DFT results

Crystal; Space group; System; Functional; Remark; Result
rock-salt strontium monotelluride; Fm-3m, #225; biaxially strained by +0.8% in the (001) plane; DFT-PBEsol; -; "m_h* (harmonic average over directions) 0.332 m_0; elastic strain energy 1.341 meV atom⁻¹; average in-plane stress (tensile positive) 0.720 GPa"
orthorhombic magnesium germanium nitride; Pna21, #33; biaxially strained by -2.25% in the (001) plane; PBEsol+D3; -; "m_h* (harmonic average over directions) 0.613 m_0; elastic strain energy 12.58 meV atom⁻¹; average in-plane stress (tensile positive) -7.831 GPa"
monoclinic hafnium(IV) oxide; -; -2% uniaxial strain parallel to [001]; optB88-vdW; doubtful; m_h* (harmonic average over directions) 2.448 m_0
hexagonal La4MgOS6; P63mc, #186; +2% uniaxial strain parallel to [0001]; DFT-PBE; -; "m_h* (harmonic average over directions) 0.788 m_0; elastic strain energy 2.853 meV atom⁻¹; uniaxial stress σ (positive in tension) 2.040 GPa"
rhombohedral ScIn2GaO6; R3, #146; biaxially strained by +1.5% in the (0001) plane; DFT (r2SCAN); -; m_h* (harmonic average over directions) 1.732 m_0
GeSi3C4; P3m1; +1.5% uniaxial strain along [0001], other dimensions held; WC; -; m_h* (harmonic average over directions) 0.567 m_0
orthorhombic CrO3 (chromic anhydride); Ama2, #40; -; PBE+D3(BJ); doubtful; m_h* (harmonic average over directions) 2.540 m_0
monoclinic Hf2ZrTiO8; Cm, #8; -; DFT-PBEsol; -; m_h* (harmonic average over directions) 2.946 m_0